Computed values

formula  space group  functional  bulk modulus [GPa]
Ca2ZnSn2  C2/m, No. 12  SevenNet-l3i5 (machine-learned potential)  40